{"formula": "Cs4AtCl3", "sg": "Cmmm", "xc": "r²SCAN+rVV10", "ΔEf [eV atom⁻¹]": -2.09}
{"formula": "NiRh4Pt4", "sg": "I4/mmm", "xc": "r2SCAN", "average QTAIM charge of Ni [e]": 0.47, "average QTAIM charge of Rh [e]": 0.14, "average QTAIM charge of Pt [e]": -0.26}
{"formula": "YCoSi", "sg": "P4/nmm", "xc": "r2SCAN", "ħω_p (intraband, unscreened) [eV]": 2.33, "lowest-energy plasmon [eV]": 16.44, "solar absorptance of an opaque sample [%]": 50, "VLT (10 nm film) [%]": 32, "mean ε2 over 800–2500 nm (interband only, no Drude term)": 30}
{"formula": "Nb14WGe", "sg": "Cmmm", "xc": "r2SCAN", "Nb 4d PDOS at EF (states/eV/Nb atom)": 0.94, "W 5d PDOS at EF (states/eV/W atom)": 0.49, "Ge 4s PDOS at EF (states/eV/Ge atom)": 0.065, "Ge 4p PDOS at EF (states/eV/Ge atom)": 0.20}
{"formula": "Ca2Ni3RhSn4", "sg": "P-4m2", "xc": "r2SCAN", "3d-projected electron count per Ni site in the occupied bands": 9.0, "centroid of the occupied Ni 3d PDOS (EF = 0) [eV]": -1.80, "4d-projected electron count per Rh site in the occupied bands": 8.5, "centroid of the occupied Rh 4d PDOS (EF = 0) [eV]": -2.51, "5s-projected electron count per Sn site in the occupied bands": 1.5, "centroid of the occupied Sn 5s PDOS (EF = 0) [eV]": -7.76}
{"formula": "Ba3Ag3Ga", "sg": "C2/m", "xc": "r2SCAN", "average volume of barium atoms by Bader partitioning [Å^3]": 32.8, "average volume of silver atoms by Bader partitioning [Å^3]": 35.7, "average volume of gallium atoms by Bader partitioning [Å^3]": 25.6}
{"formula": "Ba2RuPtGa6", "sg": "R-3m", "xc": "r2SCAN", "ε2^inter(3 eV)": 17, "ε2^inter(5 eV)": 6.3}
{"formula": "Ba7H12Cl2", "sg": "P-6", "xc": "r2SCAN", "electron eff. mass (ab plane) [m_0]": 6.5, "electron effective mass along the c axis [m_0]": 0.70}
{"formula": "V12WGe3", "sg": "Pmmm", "xc": "r2SCAN", "calculated band gap with SOC [eV]": 0.00}
{"formula": "zinc orthoarsenite", "sg": "Pbam", "xc": "HSE06", "calculated E_gap [eV]": 4.81}
{"formula": "BaYAgTe2Se", "sg": "C2/m", "xc": "r²SCAN+rVV10", "elastic modulus c44 [GPa]": 23.4, "elastic modulus c55 [GPa]": 16.8, "elastic modulus c66 [GPa]": 31.0, "elastic modulus c15 [GPa]": 1.2, "elastic modulus c25 [GPa]": -0.6, "elastic modulus c35 [GPa]": 5.9}
{"formula": "V7Au", "sg": "I4/mmm", "xc": "r2SCAN", "calculated E_gap [eV]": 0.00}
{"formula": "Rb3CdMn2Cl9", "sg": "P-3m1", "xc": "HSE06", "maximum magnitude of the atomic-sphere moment μ(Mn) [μB]": 4.46}
{"formula": "PtZr6Br15", "sg": "Im-3m", "xc": "r²SCAN+rVV10", "ε2^inter(3 eV)": 5.2, "ε2^inter(5 eV)": 2.6}
{"formula": "La2NSe", "sg": "R-3m", "xc": "r2SCAN", "real dielectric function ε1(633 nm)": 2.0, "imaginary part of the dielectric function at 633 nm": 1.6}
{"formula": "AgAu6Zn6", "sg": "P6/mmm", "xc": "r2SCAN", "average volume of silver atoms by Bader partitioning [Å^3]": 17.6, "average volume of gold atoms by Bader partitioning [Å^3]": 20.6, "average volume of zinc atoms by Bader partitioning [Å^3]": 11.6}